Simulation summary

Formula	Space group	Functional	Volume [Å³ per atom]
trigonal Ge$_{2}$Pb$_{3}$C$_{3}$Sn$_{2}$	P3m1	MACE-MPA-0 (machine-learned potential)	22.2